Task: estimate the r²SCAN result for Zn4Ga4Al3 [P-1].
Answer: colour CIELAB (L*) 93, colour CIELAB (a*) -1, colour CIELAB (b*) -1 and colour CIELAB (C*) 2

Q: What does r²SCAN give for Y4Ag3Au [P4/mmm]?
A: The absorption of a small sphere in water (400 to 700 nm) is 34 μm²/μm³ and the absorption of a small sphere in water (700 to 1350 nm) is 7.0 μm²/μm³.